Computed values

Calculations on the reaction Ti(C6H6)2* → Ti(cyclo[CCHCHCHCHCH])(C6H6)* + H* on Si-terminated C54-TiSi2(111) precovered with 8.8 Si per nm² (1.82 nm² cell) with harmonic transition-state theory on optB88-vdW//rev-vdW-DF2 (remark: the same calculation in rev-vdW-DF2 missed its lab check on clean surfaces' barriers; the search may have missed a lower arrangement of the layer; may be too fast, as any rise to the separated fragments isn't counted) yield a log10 of the forward rate coefficient in s⁻¹ at 200 °C of 1.1, a log10 of the forward rate coefficient in s⁻¹ at 300 °C of 3.2, a log10 of the forward rate coefficient in s⁻¹ at 400 °C of 4.6 and a log10 of the reaction probability per gas-surface collision at 300 °C of 0.0.
With harmonic transition-state theory on RPBE//rev-vdW-DF2, we obtain for the reaction SiHCl3* → SiHCl2* + Cl* on Si-terminated MnP-type RhSi(011) (axes b < a < c) precovered with 3.8 PF3 per nm² (1.58 nm² surface supercell) (remark: may be too fast, as any rise to the separated fragments isn't counted; the reactant is unbound in this method, so this means little) a log10 of the forward rate coefficient in s⁻¹ at 200 °C of -11.3, a log10 of the forward rate coefficient in s⁻¹ at 300 °C of -7.3 and a log10 of the forward rate coefficient in s⁻¹ at 400 °C of -4.4.
Calculations on the reaction TiBr4* → TiBr3* + Br* on Al-terminated γ-TiAl(110) precovered with 3.7 CH3CH(CH2)CH3 per nm² (1.37 nm² cell) with harmonic transition-state theory on r²SCAN+rVV10//rev-vdW-DF2 (remark: the same calculation in rev-vdW-DF2 missed its lab check on clean surfaces' barriers; the surface itself rearranges; the energy of spin polarization is rev-vdW-DF2's; the program warned about an electronic state; an adsorbed state may be short-lived; the layer rearranges into a higher form than its reference, and a lower one may exist; may include a further rebuilding of the surface; getting through the layer probably has a higher barrier; no saddle, as the path falls straight to the products; the slab's lower magnetic state isn't used; may be too fast, as any rise to the separated fragments isn't counted) yield a log10 of the forward rate coefficient in s⁻¹ at 200 °C of 11.3, a log10 of the forward rate coefficient in s⁻¹ at 300 °C of 11.3 and a log10 of the forward rate coefficient in s⁻¹ at 400 °C of 11.3.
With harmonic transition-state theory on r²SCAN+rVV10//rev-vdW-DF2, we obtain for the reaction H2* + Cl* → HCl* + H* on Si-terminated IrSi(011) (axes b < a < c) precovered with 8.9 Cl per nm² (1.57 nm² surface supercell) (remark: the same calculation in rev-vdW-DF2 missed its lab check on clean surfaces' barriers) a base-10 logarithm of the per-site forward rate constant in s⁻¹ at 200 °C and unit coverages of 6.6, a base-10 logarithm of the per-site forward rate constant in s⁻¹ at 300 °C and unit coverages of 7.7, a base-10 logarithm of the per-site forward rate constant in s⁻¹ at 400 °C and unit coverages of 8.5 and a log10 of the reverse reaction rate per site in s⁻¹ at unit coverages and 300 °C of 2.6.
With harmonic transition-state theory on r²SCAN+rVV10//rev-vdW-DF2, we obtain for the reaction CH2* + O* → CH* + OH* on Rh(100) (remark: the same calculation in rev-vdW-DF2 missed its lab check on barriers) a base-10 logarithm of the per-site forward rate constant in s⁻¹ at 200 °C and unit coverages of 2.1, a base-10 logarithm of the per-site forward rate constant in s⁻¹ at 300 °C and unit coverages of 3.9, a base-10 logarithm of the per-site forward rate constant in s⁻¹ at 400 °C and unit coverages of 5.2 and a log10 of the reverse reaction rate per site in s⁻¹ at unit coverages and 300 °C of -2.0.
Calculations on the reaction PtF6* → PtF5* + F* on Si-terminated PtSi(011) (axes b < a < c) precovered with 5.7 Cl per nm² (1.58 nm² cell) with harmonic transition-state theory on r²SCAN+rVV10//rev-vdW-DF2 (remark: the same calculation in rev-vdW-DF2 missed its lab check on clean surfaces' barriers; the surface itself rearranges; the layer rearranges into a higher form than its reference, and a lower one may exist; an adsorbed state may be short-lived; no saddle, as the path falls straight to the products; may be too fast, as any rise to the separated fragments isn't counted; further bonds break past the saddle) yield a log10 of the forward rate coefficient in s⁻¹ at 200 °C of 12.7, a log10 of the forward rate coefficient in s⁻¹ at 300 °C of 12.7 and a log10 of the forward rate coefficient in s⁻¹ at 400 °C of 12.8.
With harmonic transition-state theory on optB88-vdW//rev-vdW-DF2, we obtain for the reaction Ir(MeCp)(cod)* → Ir(cyclo[CCH2CH2CHCHCH2CH2CH])(MeCp)* + H* on Ir(111) precovered with 3.7 N per nm² (1.61 nm² cell, cod: 1,5-cyclooctadiene) (remark: the same calculation in rev-vdW-DF2 missed its lab check on clean surfaces' barriers) a log10 of the forward rate coefficient in s⁻¹ at 200 °C of 7.4, a log10 of the forward rate coefficient in s⁻¹ at 300 °C of 8.4 and a log10 of the forward rate coefficient in s⁻¹ at 400 °C of 9.1.
With harmonic transition-state theory on RPBE//rev-vdW-DF2, we obtain for the surface reaction CH3O* → CH3* + O* over θ-CuAl2(101) (Al/Cu termination) a log10 of the forward rate coefficient in s⁻¹ at 200 °C of -0.3, a log10 of the forward rate coefficient in s⁻¹ at 300 °C of 2.2, a log10 of the forward rate coefficient in s⁻¹ at 400 °C of 3.9 and a log10 of the reverse reaction rate per site in s⁻¹ at unit coverages and 300 °C of -6.8.
With harmonic transition-state theory on rev-vdW-DF2, we obtain for the reaction BH2OC(CH3)(CHC(CH3)(O))* → BHOC(CH3)(CHC(CH3)(O))* + H* on Mo(321) (remark: this method missed its lab check on barriers; a lower, chelated state may have been missed) a log10 of the forward rate coefficient in s⁻¹ at 200 °C of 11.5, a log10 of the forward rate coefficient in s⁻¹ at 300 °C of 11.8 and a log10 of the forward rate coefficient in s⁻¹ at 400 °C of 12.0.
With harmonic transition-state theory on optB88-vdW//rev-vdW-DF2, we obtain for CH2NH2* → CH2NH* + H*, Al/Cu-terminated η2-CuAl(001), axes b < c < a (remark: the same calculation in rev-vdW-DF2 missed its lab check on barriers) a log10 of the forward rate coefficient in s⁻¹ at 200 °C of 3.7, a log10 of the forward rate coefficient in s⁻¹ at 300 °C of 5.4, a log10 of the forward rate coefficient in s⁻¹ at 400 °C of 6.6 and a log10 of the reverse reaction rate per site in s⁻¹ at unit coverages and 300 °C of 4.6.
With harmonic transition-state theory on rev-vdW-DF2, we obtain for the Si-terminated HfSi(210) (axes b < c < a) step H2* + Br* → HBr* + H* (remark: this method missed its lab check on barriers; probably too high; no saddle, and the path may rise further) a base-10 logarithm of the per-site forward rate constant in s⁻¹ at 200 °C and unit coverages of -7.2, a base-10 logarithm of the per-site forward rate constant in s⁻¹ at 300 °C and unit coverages of -3.4, a base-10 logarithm of the per-site forward rate constant in s⁻¹ at 400 °C and unit coverages of -0.8 and a log10 of the reverse reaction rate per site in s⁻¹ at unit coverages and 300 °C of 8.4.
With harmonic transition-state theory on optB88-vdW//rev-vdW-DF2, we obtain for the surface reaction WO2Cl2* + Si* ⟶ WO2Cl* + SiCl* over Si-terminated tetragonal WSi2(112) with 14.5 nm⁻² of preadsorbed Si (1.24 nm² surface supercell) (remark: the same calculation in rev-vdW-DF2 missed its lab check on clean surfaces' barriers; the surface itself rearranges; the search may have missed a lower arrangement of the layer; only an estimate, as no saddle converged; may be too fast, as any rise to the separated fragments isn't counted) a base-10 logarithm of the per-site forward rate constant in s⁻¹ at 200 °C and unit coverages of 0.5, a base-10 logarithm of the per-site forward rate constant in s⁻¹ at 300 °C and unit coverages of 2.5 and a base-10 logarithm of the per-site forward rate constant in s⁻¹ at 400 °C and unit coverages of 3.9.
Calculations on the reaction N2H4* → 2 NH2* on Ru(0001) precovered with 1.3 dmbd per nm² (1.59 nm² cell, dmbd: 2,3-dimethylbutadiene) with harmonic transition-state theory on r²SCAN+rVV10//rev-vdW-DF2 (remark: the same calculation in rev-vdW-DF2 missed its lab check on clean surfaces' barriers) yield a log10 of the forward rate coefficient in s⁻¹ at 200 °C of 8.8, a log10 of the forward rate coefficient in s⁻¹ at 300 °C of 9.6, a log10 of the forward rate coefficient in s⁻¹ at 400 °C of 10.1 and a log10 of the reverse reaction rate per site in s⁻¹ at unit coverages and 300 °C of -6.7.
Calculations on the surface reaction CH2CC* → CHCC* + H* on aluminum-terminated D023-ZrAl3(110) with harmonic transition-state theory on optB88-vdW//rev-vdW-DF2 (remark: the same calculation in rev-vdW-DF2 missed its lab check on barriers) yield a log10 of the forward rate coefficient in s⁻¹ at 200 °C of 0.7, a log10 of the forward rate coefficient in s⁻¹ at 300 °C of 2.9 and a log10 of the forward rate coefficient in s⁻¹ at 400 °C of 4.5.
Calculations on the reaction ScCp2Cl* → ScCp2* + Cl* on Al/Sc-terminated Al3Sc(111) precovered with 15.3 Al per nm² (2.03 nm² surface supercell) with harmonic transition-state theory on RPBE//rev-vdW-DF2 (remark: the surface itself rearranges; the layer rearranges into a higher form than its reference, and a lower one may exist; only an estimate, as no saddle converged; may be too fast, as any rise to the separated fragments isn't counted) yield a log10 of the forward rate coefficient in s⁻¹ at 200 °C of 2.6, a log10 of the forward rate coefficient in s⁻¹ at 300 °C of 4.3, a log10 of the forward rate coefficient in s⁻¹ at 400 °C of 5.6 and a log10 of the reaction probability per gas-surface collision at 300 °C of -9.5.
Calculations on the reaction AlCpI2* → AlCpI* + I* on Al/Co-terminated CoAl(110) with harmonic transition-state theory on rev-vdW-DF2 (remark: this method missed its lab check on barriers; a bond is so stretched that an adsorbate may be little more than its pieces; an adsorbate's ring lies on the surface, and has nearly left its metal; close to its periodic image, so may depend on the cell's size) yield a log10 of the forward rate coefficient in s⁻¹ at 300 °C of 8.8 and a log10 of the forward rate coefficient in s⁻¹ at 400 °C of 9.4.
With harmonic transition-state theory on rev-vdW-DF2, we obtain for SiH3CH3* → SiH2CH3* + H* on Si-terminated CoSi2(111) with 3.4 EtCp nm⁻² preadsorbed (1.49 nm² surface supercell) (remark: this method missed its lab check on clean surfaces' barriers; the layer has a lower arrangement that the search missed; the barrier may be too high, as the path starts above the reactants' lowest state) a log10 of the forward rate coefficient in s⁻¹ at 200 °C of -3.5, a log10 of the forward rate coefficient in s⁻¹ at 300 °C of -1.0, a log10 of the forward rate coefficient in s⁻¹ at 400 °C of 0.8 and a log10 of the reactive sticking coefficient at 300 °C, neglecting site blocking by the layer of -13.4.
Calculations on the reaction SiCl4* → SiCl3* + Cl* on Co/Si-terminated CoSi(100) precovered with 2.6 acac per nm² (1.56 nm² cell, acac: acetylacetonate) with harmonic transition-state theory on optB88-vdW//rev-vdW-DF2 (remark: the same calculation in rev-vdW-DF2 missed its lab check on clean surfaces' barriers; may be too fast, as any rise to the separated fragments isn't counted) yield a log10 of the forward rate coefficient in s⁻¹ at 200 °C of -1.4, a log10 of the forward rate coefficient in s⁻¹ at 300 °C of 1.2, a log10 of the forward rate coefficient in s⁻¹ at 400 °C of 3.0 and a log10 of the reactive sticking coefficient at 300 °C, neglecting site blocking by the layer of -9.6.
With harmonic transition-state theory on rev-vdW-DF2, we obtain for the reaction SiH4* → SiH3* + H* on Si-terminated NbSi2(10-12) precovered with 7.8 CH3O per nm² (1.53 nm² cell) (remark: this method missed its lab check on clean surfaces' barriers; the surface itself rearranges; an adsorbed state may be short-lived; it may split as it lands; the layer rearranges into a higher form than its reference, and a lower one may exist; no saddle was found on the path) a log10 of the forward rate coefficient in s⁻¹ at 200 °C of 4.0, a log10 of the forward rate coefficient in s⁻¹ at 300 °C of 5.0 and a log10 of the forward rate coefficient in s⁻¹ at 400 °C of 5.7.
With harmonic transition-state theory on rev-vdW-DF2, we obtain for the reaction Ta(N(CH3)2)5(NH3)* → Ta(HN(CH3)2)(N(CH3)2)4(NH2)* on N-terminated ε-TaN(10-11) (remark: this method missed its lab check on barriers; further bonds break past the saddle) a log10 of the forward rate coefficient in s⁻¹ at 200 °C of 6.5, a log10 of the forward rate coefficient in s⁻¹ at 300 °C of 7.1, a log10 of the forward rate coefficient in s⁻¹ at 400 °C of 7.5 and a log10 of the reverse rate coefficient in s⁻¹ at 300 °C of -1.3.
Calculations on the reaction Ni(iPr-amd)2* → Ni(iPr-amd)* + iPr-amd* on Ni/Si-terminated NiSi(010) (axes b < a < c) (iPr-amd: N,N'-diisopropylacetamidinate) with harmonic transition-state theory on RPBE//rev-vdW-DF2 (remark: the surface itself rearranges; may include a sideways shift of the top layer, which this method favours) yield a log10 of the forward rate coefficient in s⁻¹ at 200 °C of 2.6, a log10 of the forward rate coefficient in s⁻¹ at 300 °C of 4.2 and a log10 of the forward rate coefficient in s⁻¹ at 400 °C of 5.3.
Calculations on the reaction NiCp(NO)* → Ni(NO)* + (Cp)* on Si-terminated NiSi2(111) precovered with 5.2 I per nm² (1.15 nm² surface supercell) with harmonic transition-state theory on r²SCAN+rVV10//rev-vdW-DF2 (remark: the same calculation in rev-vdW-DF2 missed its lab check on clean surfaces' barriers; an adsorbed state may be short-lived; may be too fast, as any rise to the separated fragments isn't counted) yield a log10 of the forward rate coefficient in s⁻¹ at 200 °C of 4.8, a log10 of the forward rate coefficient in s⁻¹ at 300 °C of 6.3 and a log10 of the forward rate coefficient in s⁻¹ at 400 °C of 7.3.
With harmonic transition-state theory on rev-vdW-DF2, we obtain for the reaction cyclo[C(CH)CCHCHCH]* → cyclo[CCCHCHCH]* + CH* on Si-terminated ZrSi2(021) (axes c < a < b) (remark: this method missed its lab check on barriers; a much lower path may exist) a log10 of the forward rate coefficient in s⁻¹ at 200 °C of -6.8, a log10 of the forward rate coefficient in s⁻¹ at 300 °C of -3.3, a log10 of the forward rate coefficient in s⁻¹ at 400 °C of -0.8 and a log10 of the reverse reaction rate per site in s⁻¹ at unit coverages and 300 °C of -3.3.
Calculations on the reaction N(CH3)3* → CH3N(CH2)CH3* + H* on Al-terminated NiAl(100) with harmonic transition-state theory on RPBE//rev-vdW-DF2 yield a log10 of the forward rate coefficient in s⁻¹ at 200 °C of 0.7, a log10 of the forward rate coefficient in s⁻¹ at 300 °C of 2.8, a log10 of the forward rate coefficient in s⁻¹ at 400 °C of 4.2, a log10 of the reverse reaction rate per site in s⁻¹ at unit coverages and 300 °C of -3.1 and a log10 of the reaction probability per gas-surface collision at 300 °C of -11.9.
Calculations on the reaction SiHCl3* → SiHCl2* + Cl* on Si-terminated Mo3Si(110) precovered with 3.7 PF3 per nm² (1.35 nm² cell) with harmonic transition-state theory on RPBE//rev-vdW-DF2 (remark: a lower path, on which other bonds change too, may exist; the reactant is unbound in this method, so this means little) yield a log10 of the forward rate coefficient in s⁻¹ at 200 °C of 1.4, a log10 of the forward rate coefficient in s⁻¹ at 300 °C of 3.3 and a log10 of the forward rate coefficient in s⁻¹ at 400 °C of 4.5.
With harmonic transition-state theory on optB88-vdW//rev-vdW-DF2, we obtain for the reaction Ru(tmm)(CO)3* → Ru(tmm)(CO)2* + CO* on Al-terminated RuAl(100) precovered with 5.0 C2H5 per nm² (1.61 nm² cell, tmm: trimethylenemethane) (remark: the same calculation in rev-vdW-DF2 missed its lab check on clean surfaces' barriers; DFT didn't follow the whole path; may be too fast, as any rise to the separated fragments isn't counted) a log10 of the forward rate coefficient in s⁻¹ at 200 °C of -11.7, a log10 of the forward rate coefficient in s⁻¹ at 300 °C of -7.9, a log10 of the forward rate coefficient in s⁻¹ at 400 °C of -5.3 and a log10 of the reactive sticking coefficient at 300 °C, neglecting site blocking by the layer of -20.7.
Calculations on the elementary step cyclo[CCHCH2CH2CHCHCH2CH]* + O* -> cyclo[CCH2CH2CHCCHCH2CH]* + OH* on the Pt(111) surface with harmonic transition-state theory on rev-vdW-DF2 (remark: this method missed its lab check on barriers) yield a base-10 logarithm of the per-site forward rate constant in s⁻¹ at 200 °C and unit coverages of 0.9, a base-10 logarithm of the per-site forward rate constant in s⁻¹ at 300 °C and unit coverages of 3.0, a base-10 logarithm of the per-site forward rate constant in s⁻¹ at 400 °C and unit coverages of 4.5 and a log10 of the reverse reaction rate per site in s⁻¹ at unit coverages and 300 °C of 0.4.
Calculations on the surface reaction SiHCl3* → SiHCl2* + Cl* on silicon-terminated tetragonal MoSi2(112) precovered with 4.0 N(CH3)2/nm² (1.24 nm² surface supercell) with harmonic transition-state theory on r²SCAN+rVV10//rev-vdW-DF2 (remark: the same calculation in rev-vdW-DF2 missed its lab check on clean surfaces' barriers; the barrier may be too low, as DFT didn't follow the whole path) yield a log10 of the forward rate coefficient in s⁻¹ at 200 °C of 1.2, a log10 of the forward rate coefficient in s⁻¹ at 300 °C of 3.3, a log10 of the forward rate coefficient in s⁻¹ at 400 °C of 4.8, a log10 of the reverse reaction rate per site in s⁻¹ at unit coverages and 300 °C of 0.0 and a log10 of the reactive sticking coefficient at 300 °C, neglecting site blocking by the layer of -10.1.
With harmonic transition-state theory on optB88-vdW//rev-vdW-DF2, we obtain for the dissociation SiH2Cl2* → SiH2Cl* + Cl* on the mixed Ru/Si-terminated RuSi(110) surface (CsCl structure) precovered with 16.5 Ru atoms per nm² (0.97 nm² surface supercell) (remark: the same calculation in rev-vdW-DF2 missed its lab check on clean surfaces' barriers; the program warned about an electronic state; an adsorbed state may be short-lived; it may split as it lands; the surface itself rearranges; a lower path, on which other bonds change too, may exist; the path may rise further; only an estimate, as no saddle converged) a log10 of the forward rate coefficient in s⁻¹ at 200 °C of 8.1, a log10 of the forward rate coefficient in s⁻¹ at 300 °C of 8.9 and a log10 of the forward rate coefficient in s⁻¹ at 400 °C of 9.6.
With harmonic transition-state theory on rev-vdW-DF2, we obtain for SiH2I2* → SiH2I* + I* on the Si-terminated TaSi2(10-12) surface with 3.9 N(CH3)2/nm² preadsorbed (1.53 nm² surface supercell) (remark: this method missed its lab check on clean surfaces' barriers; an adsorbed state may be short-lived; it may split as it lands; the layer rearranges into a higher form than its reference, and a lower one may exist; only an estimate, as no saddle converged) a log10 of the forward rate coefficient in s⁻¹ at 200 °C of 3.8, a log10 of the forward rate coefficient in s⁻¹ at 300 °C of 5.2 and a log10 of the forward rate coefficient in s⁻¹ at 400 °C of 6.2.